## HgZn2SeTe2 (Pm), neutral tellurium vacancy (site 2 of 4), 24 atoms per supercell
r2SCANh results
calculated widest gap near the Fermi level: 1.400 eV
calculated gap between filled and empty levels: 1.400 eV

## AgIn3Sb2Te2 (P-4m2)
B3LYP results
calculated widest gap near the Fermi level: 0.388 eV
calculated gap between filled and empty levels: 0.388 eV

## Ga7N3As4 (R3)
mBEEF results
calculated widest gap near the Fermi level: 0.720 eV
calculated gap between filled and empty levels: 0.720 eV

## Ba2TiSe4 (P21/m), neutral Se vacancy (site 2 of 3), 28-atom cell
HSE06 results
calculated widest gap near the Fermi level: 1.200 eV
calculated gap between filled and empty levels: 1.122 eV
net spin moment of the cell: 2 μB
largest spin moment on one atom: 1.247 μB